compound; symmetry; system; method; volume [Å³ per atom]
InB7P6As2; P3m1; (0001) in-plane biaxial strain of +0.8%; rev-vdW-DF2; 14.0